Crystal & Space group & System & experimental value & Functional & Remark & Result \\
\hline
BaLaCu2O6 & P4/mmm & - & - & PBE & - & incompressibility 143 GPa \\
Ge2SbAlSe5 & P3m1 & at 1 GPa & - & HSEsol & - & calculated energy band gap 0.50 eV \\
ordered Si0.5Ge0.25Sn0.25 & #156 & -3% (0001) biaxial strain & - & r²SCAN & - & E(ε) − E(0) 25.19 meV atom⁻¹; mean in-plane stress σ∥ (positive = tensile) -5.774 GPa \\
IrMo2 & #225 & lattice parameters set to Mo2Co values & - & PBEsol & - & density of states within about 0.2 eV of the Fermi energy 0.830 states/eV per atom; mean magnitude of the group velocity on the Fermi surface 4.439 10⁵ m/s \\
AlBi3O6 & #44 & - & - & PBE & doubtful & mh* (harmonic average over directions) 0.842 m₀ \\
Al2InP2As & #156 & +1.12% shear, axes [1-100] and [11-20] & - & PBE & doubtful & static εr 12.5 \\
ordered NiGe0.5Si0.5 & #14 & - & - & MACE-MPA-0 (machine-learned potential) & - & Hill shear modulus 63.47 GPa; E_VRH 166.6 GPa; Poisson's ratio (Voigt–Reuss–Hill average) 0.312; longitudinal sound speed in the polycrystalline material 5.752 km/s; polycrystalline transverse sound velocity 3.006 km/s; θD^el 427.0 K \\
L10 NiFe & - & under 10 GPa & Fe0.5Ni0.5 (alloy, Fm-3m) at ambient pressure: ordered moment = 2.6 μB (for Fe, neutron diffraction and magnetometry) & PBEsol & - & density of states within about 0.2 eV of the Fermi energy 0.597 states/eV per atom; mean magnitude of the group velocity on the Fermi surface 4.581 10⁵ m/s; spin polarisation of the electronic states near the Fermi level -27.74 %; largest on-site spin moment 2.498 Bohr magnetons \\
ordered Sn0.375Ge0.625 & #156 & +1.5% uniaxial strain parallel to [11-20] & - & PBEsol & - & atomic volume 27.3 Å^3/atom \\
Co5O8 & #216 & - & - & PBEsol & - & length of lattice vector a 7.958 Å; ρ 5.570 g/cm^3; average nearest-neighbour interatomic distance 1.864 Å \\
CaFe2O4-type Co2CaO4 & - & +1% uniaxial strain parallel to [100] & - & r²SCAN & - & electron effective mass m* 1.92 m₀ \\
HfSSe & #164 & under 8 GPa & - & PBE+D3(BJ) & without LO-TO splitting & highest Γ-point phonon frequency 352 1/cm \\
Li2TaNbO6 & R-3 & +4.5% biaxial strain in the (0001) plane & - & PBE0@PBE & - & calculated min. direct gap 5.245 eV \\
GaInB2As4 & P4/mmm & - & - & PBEsol & doubtful & density of states within about 0.2 eV of the Fermi energy 0.486 states/eV per atom \\
Hf2AlKS5O & #38 & - & - & PBE & doubtful & electron effective mass m* 0.61 m₀ \\
ordered Hf0.25Zr0.75S2 & #25 & - & - & PBEsol & - & ρ 4.920 g/cm^3; average nearest-neighbour interatomic distance 2.528 Å; length of lattice vector a 4.360 Å; cell length b 8.712 Å; lattice parameter c 6.298 Å; average first-shell bond length around the S site 2.800 Å \\
PbGeBr6 & #149 & - & - & r²SCAN+D3(BJ) & - & ρ 4.527 g/cm^3; average nearest-neighbour interatomic distance 2.565 Å; length of lattice vector a 7.088 Å; lattice parameter c 6.400 Å; mean bond length between the Ge site and its 6 nearest neighbours 2.502 Å \\
ordered Mg0.5Zn0.5O & #166 & +1% (0001) biaxial strain & - & PBE & - & minimum optical phonon frequency ω_min at the Γ point (imaginary modes negative) 146.5 1/cm; direction-averaged optical dielectric constant 4.109; directionally averaged long-wavelength refractive index 2.027; refractive index difference ne − no -0.025 \\
ordered ZnS0.5Se0.5 & #156 & +0.8% (0001) biaxial strain & - & PBEsol & - & mh* (harmonic average over directions) 0.331 m₀; E(ε) − E(0) 1.005 meV atom⁻¹; mean in-plane stress σ∥ (positive = tensile) 1.106 GPa \\
H2MnO2 & - & 2D sheet, +2% in-plane biaxial strain & - & PW91 & without LO-TO splitting & highest Γ-point phonon frequency 3646 1/cm \\
CoRh & #187 & +2% (0001) biaxial strain, out-of-plane dimension fixed & - & PBE & - & density of states within about 0.2 eV of the Fermi energy 1.035 states/eV per atom; mean magnitude of the group velocity on the Fermi surface 3.696 10⁵ m/s; spin polarisation of the electronic states near the Fermi level -34.76 %; largest on-site spin moment 2.067 Bohr magnetons; E(ε) − E(0) 14.42 meV atom⁻¹; mean in-plane stress σ∥ (positive = tensile) 9.313 GPa \\
SnVS2Se2 & #156 & +0.8% (0001) biaxial strain & - & PBE+D3(BJ) & - & (0001) out-of-plane strain -0.997 % \\
In2ZnSe4 & #227 & lattice parameters set to ZnIn2S4 values & - & PBEsol & - & average nearest-neighbour interatomic distance 2.415 Å; mean bond length between the Se site and its 4 nearest neighbours 2.549 Å \\
MnFeCo2Ni4 & Pmm2 & -0.5% uniaxial strain along [001] & - & PBEsol & - & density of states within about 0.2 eV of the Fermi energy 1.080 states/eV per atom; spin polarisation of the electronic states near the Fermi level -4.06 %; largest on-site spin moment 2.731 Bohr magnetons; E(ε) − E(0) 0.153 meV atom⁻¹; axial stress under uniaxial loading (tensile positive) -0.874 GPa \\
Ti2ZrGeO8 & #8 & - & - & rigid-ion Morse (force field) & - & atomic volume 11.9 Å^3/atom \\
Bi2Ag3AsS6 & #164 & lattice parameters set to Ag3Bi2SbS6 values & - & PBE & - & average nearest-neighbour interatomic distance 2.794 Å; mean bond length between the As site and its 6 nearest neighbours 2.704 Å \\
GaIn6P5As2 & #107 & +1.6% (001) biaxial strain & - & PBEsol & - & atomic volume 20.9 Å^3/atom \\
ReMoV2SeS7 & - & 2D sheet, lattice parameters set to W2MoReSeS7 values & - & r²SCAN & doubtful & E_vac − E_CBM 5.20 eV \\
CdCl2 & P-4m2 & - & CdCl2 (R-3m): formation enthalpy = -391.5 kJ/mol (298 K) & LDA & - & formation enthalpy -1.16 eV/atom \\
CoPdGeSi & #31 & - & - & PET-OMat-S (machine-learned potential) & without LO-TO splitting & highest Γ-point phonon frequency 347 1/cm \\
ordered Zn3P0.5As1.5 & #166 & - & - & PBEsol & - & ρ 5.570 g/cm^3; average nearest-neighbour interatomic distance 2.462 Å; length of lattice vector a 8.109 Å; lattice parameter c 10.18 Å; mean bond length between the Zn site and its 4 nearest neighbours 2.504 Å \\
HfTi4N5 & I4/m & -2.4% uniaxial strain along [100], other dimensions held & - & GFN1-xTB (tight binding) & - & E(ε) − E(0) 6.251 meV atom⁻¹; axial stress under uniaxial loading (tensile positive) -9.957 GPa \\